Simulation summary

1. PdPt₂NiSi₄ (palladium platinum nickel silicide) in Pm, at 2 GPa: r2SCAN mean atomic volume 14.1 Å3/atom